With r2SCAN, we obtain for the (110) surface of Ba2Zr3O8 in C2/m (5.7 Å film) a theoretical smallest direct gap of 4.127 eV. With r2SCAN, we obtain for orthorhombic RbSrCl₃ in Pnma, no. 62 an electron band mass of 0.43 m0. With HSE06, we obtain for a neutral scandium monovacancy (VSc) (next to 11 H) in monoclinic Sc₄H₁₁F in Cm, no. 8 (32 atoms/cell) a theoretical widest band gap in the vicinity of the Fermi level of 0.504 eV and a theoretical E_LUMO − E_HOMO of 0.000 eV. Calculations on FeCoPd2AsP in I212121 with r2SCAN yield an average volume per atom of 13 Å3/atom. Calculations on Pb substituting for Si (site 1 of 2) in Pt2Si in P31m (1 in 9) with r2SCAN yield a density of states within about 0.4 eV of the Fermi energy of 0.173 states/eV per atom. Calculations on a cobalt dopant on a copper site (CoCu) in tetragonal LuCuAs₂ in P4/nmm, no. 129 (1/8 substitution) with SevenNet-0 (machine-learned potential) yield an energy of substitution of -0.1 eV. With rev-vdW-DF2, we obtain for the (001) surface of Co2Ge in P4/nmm (11.7 Å film) a WF of 4.8 eV. Calculations on tetragonal CaAu₂GaGe in P4/nmm, no. 129 with HSE06 yield a density of states within about 0.2 eV of the Fermi energy of 0.345 states/eV per atom. With LDA, we obtain for a neutral Te interstitial in ZrPdTe4 in P-3m1 (24-atom cell, from the pure elements) (remark: doubtful: it includes the strain energy of another functional's geometry) a formation energy E_f of 1.7 eV. Calculations on an arsenic dopant on a sulfur site (AsS) (site 3 of 5) in monoclinic Ge₄Sb₄S₅Te₅ in Cm, no. 8 (dopant: As, 20%) with HSE06 yield a theoretical E_LUMO − E_HOMO of 0.000 eV. With r2SCAN+rVV10, we obtain for a neutral selenium monovacancy (VSe) (site 3 of 3) in hexagonal WMo₃Se₆Te₂ in P6̄m2, no. 187 (36-atom supercell, referenced to the pure elements) a formation energy E_f of 3.4 eV. Calculations on orthorhombic W₂Mo₂RuRhCo₁₀ in Imm2, no. 44 with PBEsol yield an average nearest-neighbor distance around Ru (CN = 12) of 2.549 Å. With HSE06, we obtain for tetragonal TiPtAu(101) in P4/nmm, no. 129 (t_film = 9.3 Å) a density of states within about 0.2 eV of the Fermi energy of 0.417 states/eV per atom. Calculations on cubic PtSbSe(001) in P2₁3, no. 198 (t_film = 12.7 Å) with HSE06 (remark: doubtful: it includes the strain energy of another functional's geometry) yield a surface energy σ of 0.3 J/m². Calculations on monoclinic Ba₂Ir₂SO₃ in Pm, no. 6 with HSE06 yield a theoretical energy gap of 0.0 eV. Calculations on a (110) film of MnPtCuAl (about 11 Å thick, with In for the outermost Al) with HSE06 yield a density of states within about 0.2 eV of the Fermi energy of 0.322 states/eV per atom, a spin polarization near the Fermi level of -15.39 % and a largest on-site spin moment of 4.353 μ_B.